Relaxed structures from a DFT study of these cases:
- bis(cyclopentadienyl)dimethylhafnium adsorbed on a full inhibitor layer of (dimethylamino)trimethylsilane (bound by SiMe3(NMe2) → SiC5H14N* + ½ H2; 1.9 per nm²) on bare Ru(0001)
- the reaction HfCp2Me2 → C12H15Hf* + H* (by C-H scission; HfCp2Me2 = bis(cyclopentadienyl)dimethylhafnium) at a full inhibitor layer of (dimethylamino)trimethylsilane (bound by SiMe3(NMe2) → SiC5H14N* + ½ H2; 1.9 per nm²) on bare Ru(0001)
- the reaction [C5H14NSi]* + HfCp2Me2 → Me* + [C5H14NSi]Hf(C5H5)2Me* (HfCp2Me2 = bis(cyclopentadienyl)dimethylhafnium) at a full inhibitor layer of (dimethylamino)trimethylsilane (bound by SiMe3(NMe2) → SiC5H14N* + ½ H2; 1.9 per nm²) on bare Ru(0001)
- bis(cyclopentadienyl)dimethylhafnium adsorbed on a full inhibitor layer of (dimethylamino)trimethylsilane (bound by SiMe3(NMe2) → SiC5H14N* + ½ H2; 1.9 per nm²), less one molecule per cell, on bare Ru(0001)
- the reaction HfCp2Me2 → C12H15Hf* + H* (by C-H scission; HfCp2Me2 = bis(cyclopentadienyl)dimethylhafnium) at a full inhibitor layer of (dimethylamino)trimethylsilane (bound by SiMe3(NMe2) → SiC5H14N* + ½ H2; 1.9 per nm²), less one molecule per cell, on bare Ru(0001)
- the reaction [C5H14NSi]* + HfCp2Me2 → Me* + [C5H14NSi]Hf(C5H5)2Me* (HfCp2Me2 = bis(cyclopentadienyl)dimethylhafnium) at a full inhibitor layer of (dimethylamino)trimethylsilane (bound by SiMe3(NMe2) → SiC5H14N* + ½ H2; 1.9 per nm²), less one molecule per cell, on bare Ru(0001)

They can include metastable forms and reference structures, such as a clean host or a free molecule. Learned potentials proposed many of the starting structures, and made any amorphous part.

A slab (C27H58HfN3Ru100Si3), relaxed in r2SCAN+rVV10 with the first 50 atoms held:
192
Lattice="13.485 0 0 -6.7425 11.6784 0 0 0 30" pbc="T T F"
Ru 0 1.557 6
Ru 2.697 1.557 6
Ru 5.394 1.557 6
Ru 8.091 1.557 6
Ru 10.788 1.557 6
Ru -1.349 3.893 6
Ru 1.348 3.893 6
Ru 4.045 3.893 6
Ru 6.742 3.893 6
Ru 9.439 3.893 6
Ru -2.697 6.229 6
Ru 0 6.229 6
Ru 2.697 6.229 6
Ru 5.394 6.229 6
Ru 8.091 6.229 6
Ru -4.046 8.564 6
Ru -1.349 8.564 6
Ru 1.348 8.564 6
Ru 4.045 8.564 6
Ru 6.742 8.564 6
Ru -5.394 10.9 6
Ru -2.697 10.9 6
Ru 0 10.9 6
Ru 2.697 10.9 6
Ru 5.394 10.9 6
Ru 1.348 0.779 8.126
Ru 4.045 0.779 8.126
Ru 6.742 0.779 8.126
Ru 9.439 0.779 8.126
Ru 12.136 0.779 8.126
Ru 0 3.114 8.126
Ru 2.697 3.114 8.126
Ru 5.394 3.114 8.126
Ru 8.091 3.114 8.126
Ru 10.788 3.114 8.126
Ru -1.349 5.45 8.126
Ru 1.348 5.45 8.126
Ru 4.045 5.45 8.126
Ru 6.742 5.45 8.126
Ru 9.439 5.45 8.126
Ru -2.697 7.786 8.126
Ru 0 7.786 8.126
Ru 2.697 7.786 8.126
Ru 5.394 7.786 8.126
Ru 8.091 7.786 8.126
Ru -4.046 10.121 8.126
Ru -1.349 10.121 8.126
Ru 1.348 10.121 8.126
Ru 4.045 10.121 8.126
Ru 6.742 10.121 8.126
Ru 0.01 1.564 10.246
Ru 2.698 1.558 10.237
Ru 10.785 1.562 10.249
Ru -1.345 3.882 10.23
Ru 1.344 3.898 10.232
Ru 6.745 3.895 10.247
Ru 9.444 3.9 10.241
Ru 4.039 8.557 10.227
Ru -5.385 10.916 10.23
Ru 0.008 10.897 10.221
Ru 2.698 10.903 10.25
Ru 5.388 10.898 10.241
Ru 5.394 1.57 10.251
Ru 8.108 1.551 10.252
Ru 4.048 3.898 10.251
Ru -2.692 6.223 10.265
Ru -0.007 6.218 10.253
Ru 2.691 6.235 10.25
Ru 5.401 6.23 10.26
Ru 8.082 6.23 10.269
Ru -4.047 8.56 10.283
Ru -1.346 8.564 10.264
Ru 1.353 8.565 10.258
Ru 6.727 8.558 10.26
Ru -2.691 10.895 10.255
Ru 4.055 0.808 12.283
Ru 6.743 0.778 12.298
Ru 12.146 0.797 12.271
Ru 0.041 3.102 12.314
Ru 2.693 3.118 12.287
Ru 5.37 3.097 12.283
Ru 8.124 3.108 12.26
Ru 10.781 3.134 12.308
Ru 1.391 5.422 12.286
Ru 9.426 5.417 12.286
Ru 4.005 5.455 12.291
Ru -2.697 7.793 12.331
Ru 0.031 7.771 12.327
Ru 2.718 7.793 12.282
Ru 8.042 7.794 12.325
Ru -4.051 10.149 12.315
Ru 4.049 10.09 12.269
Ru -1.323 10.156 12.303
Ru 1.347 10.151 12.329
Ru 6.752 10.167 12.293
Ru 1.368 0.787 12.361
Ru 9.516 0.766 12.385
Ru 6.742 5.373 12.393
Ru -1.343 5.488 12.434
Ru 5.41 7.791 12.369
H -1.312 3.9 13.354
C 0.329 11.017 14.035
C -5.266 11.12 14.036
C -1.328 6.739 14.087
H 6.777 0.455 14.176
H -4.424 10.342 14.197
H 7.498 7.833 14.35
C 6.366 7.929 14.288
H 7.276 10.571 14.309
H -0.552 10.487 14.452
H 3.493 5.65 14.599
H -3.504 7.065 14.616
N 9.64 0.627 14.712
H 6.476 2.985 14.666
H 4.928 3.832 14.743
H 8.617 4.384 14.674
N 6.635 5.094 14.729
H 0.836 7.027 14.684
C -2.484 7.421 14.671
C -0.185 7.389 14.729
H 6.162 8.903 14.749
H 11.665 1.198 14.825
H 9.872 2.705 14.821
H 3.474 9.24 14.8
H 4.667 11.122 14.791
H 1.76 2.874 14.928
H 4.152 1.114 14.986
H 8.202 2.14 14.982
C 5.958 3.842 15.112
C 11.02 0.384 15.182
H 8.453 6.051 15.224
Si 1.753 11.013 15.246
C 9.236 1.932 15.253
H 10.568 4.582 15.276
C 8.003 5.06 15.273
Si 5.768 6.542 15.355
H 0.167 2.389 15.488
C 3.957 6.119 15.48
H 2.032 8.605 15.545
Si 1.818 0.499 15.572
C -2.05 8.449 15.557
C -0.656 8.422 15.61
C 2.719 9.45 15.564
C 1.236 2.263 15.671
H -1.468 3.7 15.689
H 3.387 7.025 15.685
C 3.683 0.553 15.808
H -2.591 11.245 15.828
C -2.198 4.415 16.078
H -2.695 9.096 16.132
H 5.946 3.709 16.205
H -0.044 9.062 16.223
H 11.07 0.367 16.282
H 9.343 1.969 16.345
H 8.014 4.73 16.321
H 3.824 5.438 16.328
H -5.018 9.452 16.259
H 1.485 4.997 16.47
H 3.2 9.489 16.547
H 3.927 1.069 16.743
H 1.475 2.653 16.666
Hf -1.307 6.335 16.697
H 7.176 0.715 16.888
H 10.78 3.949 16.933
N -5.742 11.332 16.859
C 1.096 11.527 16.941
C 6.261 6.783 17.156
H -3.942 7.198 17.239
C -5.314 9.983 17.169
C 0.908 5.398 17.291
H 7.306 7.057 17.301
H 1.566 7.523 17.374
H 0.523 10.712 17.393
H 8.652 0.083 17.634
H 5.647 7.583 17.584
H 7.353 9.413 17.623
H -0.016 1.27 17.72
H 6.062 5.883 17.746
C 0.94 6.733 17.76
C -3.091 6.985 17.894
H -4.466 9.95 17.872
C 0.418 0.313 18.007
H -0.296 3.648 17.96
C -0.035 4.687 18.074
H 6.355 11.374 18.425
H -2.93 7.877 18.51
H -3.394 6.181 18.574
H 1.141 0.496 18.82
C -0.002 6.855 18.802
C -0.601 5.589 18.999
H -0.237 7.758 19.346
H -1.371 5.361 19.719

A slab (C27H58HfN3Ru100Si3), relaxed in r2SCAN+rVV10 with the first 50 atoms held:
192
Lattice="13.485 0 0 -6.7425 11.6784 0 0 0 30" pbc="T T F"
Ru 0 1.557 6
Ru 2.697 1.557 6
Ru 5.394 1.557 6
Ru 8.091 1.557 6
Ru 10.788 1.557 6
Ru -1.349 3.893 6
Ru 1.348 3.893 6
Ru 4.045 3.893 6
Ru 6.742 3.893 6
Ru 9.439 3.893 6
Ru -2.697 6.229 6
Ru 0 6.229 6
Ru 2.697 6.229 6
Ru 5.394 6.229 6
Ru 8.091 6.229 6
Ru -4.046 8.564 6
Ru -1.349 8.564 6
Ru 1.348 8.564 6
Ru 4.045 8.564 6
Ru 6.742 8.564 6
Ru -5.394 10.9 6
Ru -2.697 10.9 6
Ru 0 10.9 6
Ru 2.697 10.9 6
Ru 5.394 10.9 6
Ru 1.348 0.779 8.126
Ru 4.045 0.779 8.126
Ru 6.742 0.779 8.126
Ru 9.439 0.779 8.126
Ru 12.136 0.779 8.126
Ru 0 3.114 8.126
Ru 2.697 3.114 8.126
Ru 5.394 3.114 8.126
Ru 8.091 3.114 8.126
Ru 10.788 3.114 8.126
Ru -1.349 5.45 8.126
Ru 1.348 5.45 8.126
Ru 4.045 5.45 8.126
Ru 6.742 5.45 8.126
Ru 9.439 5.45 8.126
Ru -2.697 7.786 8.126
Ru 0 7.786 8.126
Ru 2.697 7.786 8.126
Ru 5.394 7.786 8.126
Ru 8.091 7.786 8.126
Ru -4.046 10.121 8.126
Ru -1.349 10.121 8.126
Ru 1.348 10.121 8.126
Ru 4.045 10.121 8.126
Ru 6.742 10.121 8.126
Ru 2.704 1.557 10.248
Ru 5.391 1.574 10.237
Ru -1.345 3.886 10.217
Ru 1.341 3.891 10.244
Ru 9.444 3.896 10.247
Ru -0.006 6.221 10.247
Ru 2.693 6.236 10.242
Ru 4.04 8.555 10.233
Ru 6.732 8.554 10.231
Ru 0.005 10.902 10.22
Ru 2.696 10.908 10.245
Ru 5.393 10.902 10.242
Ru -0.008 1.565 10.25
Ru 8.103 1.558 10.257
Ru 10.786 1.558 10.255
Ru 4.051 3.893 10.255
Ru 6.743 3.898 10.259
Ru -2.688 6.225 10.261
Ru 5.4 6.224 10.251
Ru 8.084 6.228 10.264
Ru -4.045 8.558 10.273
Ru -1.35 8.566 10.269
Ru 1.356 8.571 10.251
Ru -5.402 10.891 10.251
Ru -2.686 10.908 10.261
Ru 1.352 0.764 12.336
Ru 6.73 0.786 12.3
Ru 12.132 0.779 12.304
Ru 5.378 3.093 12.291
Ru 8.102 3.115 12.273
Ru -0.007 3.17 12.32
Ru 2.708 3.161 12.303
Ru 10.794 3.159 12.284
Ru 1.387 5.414 12.281
Ru 9.439 5.416 12.284
Ru 4.007 5.461 12.285
Ru -2.701 7.788 12.329
Ru 0.032 7.782 12.319
Ru 2.721 7.787 12.276
Ru 5.399 7.784 12.346
Ru 8.062 7.796 12.314
Ru -4.021 10.141 12.304
Ru -1.303 10.143 12.308
Ru 4.046 10.113 12.266
Ru 6.694 10.096 12.306
Ru 1.345 10.157 12.321
Ru 3.975 0.788 12.368
Ru 9.491 0.786 12.387
Ru 6.741 5.41 12.394
Ru -1.324 5.466 12.377
H 0.004 1.626 13.335
C 2.787 0.067 14.031
C -1.255 6.69 14.047
C 0.32 11.011 14.036
H 1.639 0.265 14.118
C 6.558 8.22 14.105
H 6.74 0.439 14.169
H 7.686 7.992 14.22
H -3.909 10.619 14.256
H -0.552 10.456 14.441
H 6.475 9.24 14.538
H -3.418 6.997 14.61
H 0.92 6.992 14.623
N 9.542 0.73 14.712
H 8.663 4.571 14.688
C -2.402 7.358 14.661
C -0.101 7.353 14.671
H 3.604 9.393 14.702
H 9.576 2.818 14.791
H 6.438 3.292 14.78
H 4.946 4.221 14.845
N 6.713 5.379 14.753
H 3.556 6.233 14.809
H 4.662 11.397 14.848
H 7.959 2.108 14.925
H 3.116 3.164 14.863
H 11.491 1.485 14.95
H 10.776 4.396 15.124
C 10.913 0.606 15.248
C 9.002 2 15.224
C 5.973 4.187 15.204
H 8.575 6.251 15.215
Si 1.759 11.032 15.23
H -1.131 3.68 15.32
C 8.084 5.285 15.281
Si 5.944 6.919 15.31
H 1.502 2.78 15.424
H 2.188 8.626 15.359
C 2.813 9.516 15.45
C -1.961 8.363 15.57
C -0.568 8.352 15.593
Si 3.054 0.848 15.735
C 2.561 2.639 15.652
C 4.161 6.531 15.673
H 5.441 1.317 15.752
C -1.915 4.229 15.858
H 0.281 1.017 16.108
H 3.691 7.394 16.136
H 6.944 10.928 16.11
H 1.791 5.235 16.239
H -2.604 8.991 16.169
H 0.051 8.985 16.209
H 10.904 0.559 16.349
H 9.079 2.062 16.318
H 5.977 4.102 16.302
H 8.089 4.975 16.335
H -1.56 11.344 16.298
C 4.793 0.682 16.362
H 4.146 5.726 16.414
H 3.268 9.526 16.448
H 2.78 3.122 16.609
Hf -1.147 6.177 16.588
C 0.566 0.126 16.673
H 11.198 3.594 16.671
N 1.999 0.085 16.893
C 6.616 7.363 17.012
H 7.675 7.622 17.019
C 1.235 11.426 17.004
H 7.336 0.622 17.098
C 1.162 5.449 17.089
H -4.601 9.643 17.073
H -3.801 6.881 17.232
H 4.862 1.014 17.402
H 6.068 8.239 17.374
H 0.211 3.481 17.509
H 1.54 7.612 17.463
H 0.702 10.584 17.456
H 0.03 0.146 17.631
C -4.356 10.572 17.617
H 2.13 11.591 17.613
H 6.461 6.563 17.743
C 1.02 6.705 17.73
C 0.325 4.525 17.758
H -3.286 10.575 17.827
C -2.918 6.715 17.855
H -3.15 5.893 18.542
H -2.788 7.612 18.47
H -4.882 10.52 18.579
C -0.352 5.214 18.786
C 0.076 6.562 18.77
H -0.271 7.344 19.427
H -1.087 4.794 19.455

A slab (C15H42N3Ru100Si3), relaxed in r2SCAN+rVV10 with the first 50 atoms held:
163
Lattice="13.485 0 0 -6.7425 11.6784 0 0 0 25" pbc="T T F"
Ru 0 1.557 6
Ru 2.697 1.557 6
Ru 5.394 1.557 6
Ru 8.091 1.557 6
Ru 10.788 1.557 6
Ru -1.349 3.893 6
Ru 1.348 3.893 6
Ru 4.045 3.893 6
Ru 6.742 3.893 6
Ru 9.439 3.893 6
Ru -2.697 6.229 6
Ru 0 6.229 6
Ru 2.697 6.229 6
Ru 5.394 6.229 6
Ru 8.091 6.229 6
Ru -4.046 8.564 6
Ru -1.349 8.564 6
Ru 1.348 8.564 6
Ru 4.045 8.564 6
Ru 6.742 8.564 6
Ru -5.394 10.9 6
Ru -2.697 10.9 6
Ru 0 10.9 6
Ru 2.697 10.9 6
Ru 5.394 10.9 6
Ru 1.348 0.779 8.126
Ru 4.045 0.779 8.126
Ru 6.742 0.779 8.126
Ru 9.439 0.779 8.126
Ru 12.136 0.779 8.126
Ru 0 3.114 8.126
Ru 2.697 3.114 8.126
Ru 5.394 3.114 8.126
Ru 8.091 3.114 8.126
Ru 10.788 3.114 8.126
Ru -1.349 5.45 8.126
Ru 1.348 5.45 8.126
Ru 4.045 5.45 8.126
Ru 6.742 5.45 8.126
Ru 9.439 5.45 8.126
Ru -2.697 7.786 8.126
Ru 0 7.786 8.126
Ru 2.697 7.786 8.126
Ru 5.394 7.786 8.126
Ru 8.091 7.786 8.126
Ru -4.046 10.121 8.126
Ru -1.349 10.121 8.126
Ru 1.348 10.121 8.126
Ru 4.045 10.121 8.126
Ru 6.742 10.121 8.126
Ru -0.012 1.566 10.245
Ru 2.703 1.558 10.248
Ru 5.392 1.569 10.236
Ru 1.342 3.892 10.246
Ru 9.439 3.892 10.246
Ru 2.695 6.23 10.249
Ru 1.352 8.565 10.243
Ru 4.041 8.556 10.236
Ru 6.733 8.556 10.228
Ru -5.403 10.888 10.246
Ru 0.006 10.898 10.223
Ru 2.695 10.902 10.249
Ru 5.393 10.903 10.244
Ru 8.105 1.555 10.264
Ru 10.784 1.557 10.258
Ru -1.345 3.896 10.256
Ru 4.047 3.895 10.26
Ru 6.746 3.897 10.258
Ru -2.692 6.233 10.259
Ru 0 6.227 10.251
Ru 5.399 6.22 10.254
Ru 8.085 6.226 10.262
Ru -4.039 8.558 10.258
Ru -1.353 8.563 10.263
Ru -2.685 10.908 10.27
Ru 1.341 0.768 12.294
Ru 6.73 0.786 12.307
Ru 12.154 0.796 12.286
Ru -0.011 3.13 12.299
Ru 5.375 3.094 12.293
Ru 8.096 3.104 12.279
Ru 10.804 3.135 12.293
Ru 2.696 3.16 12.306
Ru 4.016 5.45 12.295
Ru 9.481 5.443 12.292
Ru -1.341 5.452 12.313
Ru 1.352 5.455 12.302
Ru -2.679 7.778 12.303
Ru 0.004 7.757 12.299
Ru 2.691 7.781 12.287
Ru 5.411 7.783 12.344
Ru 8.086 7.801 12.31
Ru -4.012 10.13 12.317
Ru -1.307 10.096 12.334
Ru 1.334 10.136 12.336
Ru 4.042 10.097 12.267
Ru 6.7 10.099 12.307
Ru 3.965 0.804 12.37
Ru 9.492 0.761 12.394
Ru 6.758 5.407 12.392
C 2.716 0.135 14.002
C 0.276 11.006 14.039
H 1.561 0.357 14.093
C 6.61 8.249 14.079
H 6.679 0.433 14.17
H 7.747 8.056 14.195
H -3.991 10.694 14.258
H 6.509 9.262 14.526
H -0.585 10.429 14.456
H 8.84 4.578 14.646
N 9.637 0.598 14.71
N 6.896 5.413 14.713
H 11.716 0.969 14.777
H 3.729 6.05 14.769
H 3.175 9.08 14.766
H 4.541 10.927 14.764
H 10.083 2.65 14.86
H 6.753 3.32 14.853
H 5.208 4.152 14.934
H 8.814 6.326 14.895
H 8.365 2.253 15.018
H 2.968 3.318 15.019
C 10.995 0.227 15.153
C 8.309 5.393 15.154
C 9.371 1.931 15.283
H 1.326 2.765 15.281
C 6.249 4.203 15.254
Si 6.057 6.917 15.281
Si 1.684 11.027 15.266
H 5.348 1.58 15.618
C 4.282 6.471 15.617
H 1.729 8.623 15.643
C 2.506 9.391 15.574
Si 2.993 0.944 15.699
C 2.346 2.688 15.667
H 3.733 7.352 15.943
H 6.949 11.071 16.012
H 8.382 5.237 16.238
H -1.535 11.599 16.18
H 11.063 0.216 16.252
C 4.763 0.912 16.254
H 9.479 1.927 16.375
H 6.299 4.176 16.353
H 4.256 5.751 16.441
H -4.482 9.637 16.39
H 0.276 1.093 16.513
H 3.059 9.411 16.519
H 2.368 3.118 16.674
C 0.612 0.088 16.771
N 2.059 0.032 16.859
H 7.805 7.627 16.949
H 7.356 0.847 17.013
C 6.745 7.371 16.973
C 1.14 11.573 16.982
C -4.235 10.367 17.181
H 4.844 1.247 17.291
H 6.207 8.251 17.34
H -3.156 10.345 17.334
H 0.476 10.814 17.405
H 2.01 11.64 17.643
H 6.6 6.575 17.709
H -6.58 11.494 17.734
H -4.714 10.019 18.103

A slab (C15H42N3Ru100Si3), relaxed in r2SCAN+rVV10 with the first 50 atoms held:
163
Lattice="13.485 0 0 -6.7425 11.6784 0 0 0 25" pbc="T T F"
Ru 0 1.557 6
Ru 2.697 1.557 6
Ru 5.394 1.557 6
Ru 8.091 1.557 6
Ru 10.788 1.557 6
Ru -1.349 3.893 6
Ru 1.348 3.893 6
Ru 4.045 3.893 6
Ru 6.742 3.893 6
Ru 9.439 3.893 6
Ru -2.697 6.229 6
Ru 0 6.229 6
Ru 2.697 6.229 6
Ru 5.394 6.229 6
Ru 8.091 6.229 6
Ru -4.046 8.564 6
Ru -1.349 8.564 6
Ru 1.348 8.564 6
Ru 4.045 8.564 6
Ru 6.742 8.564 6
Ru -5.394 10.9 6
Ru -2.697 10.9 6
Ru 0 10.9 6
Ru 2.697 10.9 6
Ru 5.394 10.9 6
Ru 1.348 0.779 8.126
Ru 4.045 0.779 8.126
Ru 6.742 0.779 8.126
Ru 9.439 0.779 8.126
Ru 12.136 0.779 8.126
Ru 0 3.114 8.126
Ru 2.697 3.114 8.126
Ru 5.394 3.114 8.126
Ru 8.091 3.114 8.126
Ru 10.788 3.114 8.126
Ru -1.349 5.45 8.126
Ru 1.348 5.45 8.126
Ru 4.045 5.45 8.126
Ru 6.742 5.45 8.126
Ru 9.439 5.45 8.126
Ru -2.697 7.786 8.126
Ru 0 7.786 8.126
Ru 2.697 7.786 8.126
Ru 5.394 7.786 8.126
Ru 8.091 7.786 8.126
Ru -4.046 10.121 8.126
Ru -1.349 10.121 8.126
Ru 1.348 10.121 8.126
Ru 4.045 10.121 8.126
Ru 6.742 10.121 8.126
Ru 0.001 1.557 10.247
Ru 8.095 1.557 10.231
Ru -1.351 3.895 10.246
Ru 4.045 3.887 10.246
Ru 4.041 8.563 10.242
Ru 6.734 8.571 10.24
Ru -5.394 10.917 10.232
Ru -2.703 10.891 10.248
Ru 2.688 1.563 10.252
Ru 5.415 1.559 10.255
Ru 10.788 1.557 10.254
Ru 1.35 3.893 10.251
Ru 6.743 3.902 10.253
Ru 9.441 3.888 10.252
Ru -2.69 6.224 10.254
Ru -0.001 6.226 10.256
Ru 2.694 6.222 10.253
Ru 5.403 6.232 10.258
Ru 8.075 6.231 10.253
Ru -4.056 8.567 10.257
Ru -1.345 8.555 10.258
Ru 1.348 8.565 10.256
Ru 0.018 10.897 10.256
Ru 2.688 10.899 10.261
Ru 5.391 10.901 10.267
Ru 6.715 0.747 12.345
Ru 4.069 0.814 12.281
Ru 9.449 0.802 12.297
Ru 12.085 0.776 12.302
Ru -0.004 3.122 12.317
Ru 2.7 3.119 12.297
Ru 5.371 3.119 12.282
Ru 8.1 3.082 12.287
Ru 10.771 3.107 12.293
Ru -1.322 5.44 12.298
Ru 1.354 5.449 12.299
Ru 4.024 5.439 12.29
Ru 9.459 5.454 12.307
Ru 0.002 7.743 12.302
Ru 8.126 7.736 12.328
Ru -2.693 7.783 12.306
Ru 2.725 7.75 12.283
Ru 5.374 7.807 12.288
Ru -4.07 10.144 12.32
Ru -1.351 10.128 12.295
Ru 4.06 10.108 12.29
Ru 6.752 10.135 12.323
Ru 1.353 0.774 12.362
Ru 6.702 5.436 12.402
Ru 1.389 10.087 12.402
C 9.123 6.928 14.077
C -5.317 11.147 14.064
C -0.984 11.586 14.087
H 9.526 5.847 14.193
H -1.435 10.517 14.166
H -0.409 2.935 14.347
H -4.424 10.441 14.25
H 7.257 10.499 14.279
H 4.946 0.518 14.521
H -3.533 7.522 14.52
H 11.87 0.788 14.7
N 6.679 5.387 14.708
H 1.337 7.806 14.711
N 1.36 9.921 14.723
H 6.589 3.283 14.756
H 8.235 3.938 14.823
H 5.933 8.5 14.85
H -0.271 8.551 14.778
H 3.17 2.293 14.942
H 4.713 4.642 14.892
H 4.823 6.407 14.906
H 3.282 9.073 14.897
H 3.258 10.842 14.933
H 8.869 1.426 14.959
C 0.76 8.633 15.14
C 7.207 4.09 15.17
C 5.304 5.492 15.251
Si 7.71 6.764 15.288
C 2.734 9.947 15.269
Si 0.381 11.323 15.331
C -0.032 2.854 15.411
H 0.931 3.36 15.459
Si 1.485 0.542 15.643
C 12.249 0.825 15.75
C 6.614 8.221 15.661
C 8.274 1.034 15.79
N 0.042 1.491 15.838
C 2.945 1.689 15.826
H 7.257 9.08 15.854
H -0.775 3.417 15.992
H 3.837 1.114 16.087
H 5.571 11.473 16.107
H 7.678 1.854 16.193
H 0.761 8.529 16.233
H 11.489 1.357 16.334
H 7.186 4.025 16.266
H 5.314 5.471 16.351
H 2.727 9.913 16.369
H 8.945 0.704 16.588
H 6.037 8.028 16.571
H 2.741 2.358 16.669
H -1.174 10.023 16.824
H 9.168 5.468 16.875
C 8.452 6.289 16.951
H -4.428 10.281 16.988
C -0.429 10.812 16.953
C -5.164 11.077 17.135
H 8.991 7.158 17.344
H 5.798 0.004 17.373
H -6.117 10.607 17.383
H 7.695 6.018 17.692
H 0.294 10.477 17.702
H -4.852 11.662 18.004

A slab (C27H58HfN3Ru100Si3), relaxed in r2SCAN+rVV10 with the first 50 atoms held:
192
Lattice="13.485 0 0 -6.7425 11.6784 0 0 0 30" pbc="T T F"
Ru 0 1.557 6
Ru 2.697 1.557 6
Ru 5.394 1.557 6
Ru 8.091 1.557 6
Ru 10.788 1.557 6
Ru -1.349 3.893 6
Ru 1.348 3.893 6
Ru 4.045 3.893 6
Ru 6.742 3.893 6
Ru 9.439 3.893 6
Ru -2.697 6.229 6
Ru 0 6.229 6
Ru 2.697 6.229 6
Ru 5.394 6.229 6
Ru 8.091 6.229 6
Ru -4.046 8.564 6
Ru -1.349 8.564 6
Ru 1.348 8.564 6
Ru 4.045 8.564 6
Ru 6.742 8.564 6
Ru -5.394 10.9 6
Ru -2.697 10.9 6
Ru 0 10.9 6
Ru 2.697 10.9 6
Ru 5.394 10.9 6
Ru 1.348 0.779 8.126
Ru 4.045 0.779 8.126
Ru 6.742 0.779 8.126
Ru 9.439 0.779 8.126
Ru 12.136 0.779 8.126
Ru 0 3.114 8.126
Ru 2.697 3.114 8.126
Ru 5.394 3.114 8.126
Ru 8.091 3.114 8.126
Ru 10.788 3.114 8.126
Ru -1.349 5.45 8.126
Ru 1.348 5.45 8.126
Ru 4.045 5.45 8.126
Ru 6.742 5.45 8.126
Ru 9.439 5.45 8.126
Ru -2.697 7.786 8.126
Ru 0 7.786 8.126
Ru 2.697 7.786 8.126
Ru 5.394 7.786 8.126
Ru 8.091 7.786 8.126
Ru -4.046 10.121 8.126
Ru -1.349 10.121 8.126
Ru 1.348 10.121 8.126
Ru 4.045 10.121 8.126
Ru 6.742 10.121 8.126
Ru 0.008 1.555 10.244
Ru 2.69 1.557 10.241
Ru 5.404 1.555 10.248
Ru -1.349 3.895 10.238
Ru 1.349 3.895 10.233
Ru 4.05 3.891 10.245
Ru -2.689 6.218 10.244
Ru 4.044 8.56 10.245
Ru 6.735 8.569 10.236
Ru -5.393 10.917 10.223
Ru 8.081 1.546 10.259
Ru 10.787 1.559 10.254
Ru 6.739 3.901 10.251
Ru 9.441 3.893 10.254
Ru -0.006 6.223 10.252
Ru 2.698 6.223 10.26
Ru 5.404 6.233 10.26
Ru 8.074 6.231 10.259
Ru -4.057 8.57 10.259
Ru -1.344 8.563 10.254
Ru 1.352 8.568 10.266
Ru -2.688 10.9 10.255
Ru 0.012 10.897 10.275
Ru 2.686 10.895 10.254
Ru 5.396 10.898 10.255
Ru 4.064 0.804 12.279
Ru 9.48 0.816 12.29
Ru 12.104 0.79 12.284
Ru 0.015 3.098 12.287
Ru 2.699 3.118 12.29
Ru 5.359 3.109 12.277
Ru 8.122 3.103 12.286
Ru 10.789 3.091 12.292
Ru 1.378 5.445 12.29
Ru 4.03 5.436 12.296
Ru 9.442 5.459 12.303
Ru 8.122 7.741 12.328
Ru -2.705 7.807 12.285
Ru 0.017 7.774 12.282
Ru 2.727 7.754 12.288
Ru 5.379 7.804 12.293
Ru -4.042 10.149 12.319
Ru -1.358 10.104 12.304
Ru 4.071 10.111 12.284
Ru 6.752 10.136 12.313
Ru 1.354 0.774 12.374
Ru 6.741 0.774 12.376
Ru 6.706 5.436 12.415
Ru -1.31 5.46 12.359
Ru 1.38 10.087 12.408
C 9.086 6.98 14.109
C -5.349 11.097 14.064
H 9.489 5.907 14.215
H -4.437 10.396 14.215
H 7.251 10.416 14.262
C 6.874 0.853 14.527
C -1.105 5.699 14.486
H -3.578 7.587 14.54
H -0.773 2.596 14.568
H -1.726 9.525 14.568
H 12.475 0.16 14.729
N 6.705 5.394 14.744
N 1.574 9.958 14.735
H 3.69 10.015 14.653
H 7.767 1.434 14.801
H 0.964 2.915 14.825
H 6.748 3.304 14.785
H 8.351 4.047 14.844
H -0.095 5.46 14.844
H -1.356 6.71 14.83
H 2.397 8.011 14.799
H 5.785 8.455 14.813
H 3.869 0.805 14.917
H 6.012 1.413 14.91
H 4.799 4.52 14.933
H -1.823 5 14.927
H 4.786 6.286 14.937
H 0.629 8.066 14.875
H 2.914 11.593 14.905
H 3.091 2.349 15.02
C 7.319 4.132 15.201
C 1.54 8.565 15.21
C 2.861 10.533 15.166
C 0.031 2.636 15.323
C 5.332 5.41 15.29
Si 7.658 6.825 15.297
Si 0.221 10.945 15.425
C -1.332 9.911 15.522
C 3.193 1.4 15.552
C 6.474 8.228 15.633
Si 1.643 0.377 15.656
C 12.465 0.465 15.786
H 7.054 9.131 15.824
H 10.747 3.063 15.902
H 11.521 0.968 15.96
H -0.23 3.519 15.961
H -2.114 10.533 15.966
N 0.136 1.37 16.083
H -1.181 9.05 16.181
H 7.307 4.054 16.298
H 1.598 8.521 16.311
H 3.005 10.406 16.251
H 5.345 5.396 16.392
H 5.779 11.259 16.421
H 3.698 1.559 16.507
H 5.898 8.006 16.539
H 2.321 3.767 16.573
H -4.265 10.006 16.709
C 10.888 3.182 16.97
H 9.081 5.624 16.997
C 8.353 6.436 17.007
H -1.873 5.282 17.118
C -4.876 10.838 17.073
C 0.641 11.261 17.244
H 8.188 0.311 17.362
H 8.861 7.331 17.385
H -5.807 10.417 17.453
C 1.931 3.717 17.578
C -2.13 4.358 17.613
H 6.497 0.008 17.726
H 0.781 5.615 17.731
H 7.571 6.182 17.729
H 10.319 1.195 17.796
H 0.909 10.358 17.802
H -4.347 11.28 17.92
C 10.654 2.208 17.959
Hf -0.331 2.678 17.973
C 1.111 4.695 18.189
H 2.683 1.763 18.336
C 2.127 2.669 18.503
H 12.396 0.047 18.735
C -2.132 4.112 19.007
H 0.611 0.26 19.17
C -0.362 0.753 19.152
C 10.946 2.781 19.221
C 0.837 4.262 19.511
C 1.452 3.007 19.7
H -1.878 4.827 19.772
H 12.833 0.914 20.195
H 10.859 2.285 20.174
H 0.276 4.805 20.254
H 1.414 2.407 20.594
